{"compound": "orthorhombic Pt3W", "space_group": "#59", "method": "optB86b-vdW", "remark": "doubtful: it includes the strain energy of another functional's geometry", "enthalpy of formation [eV/atom]": -0.29}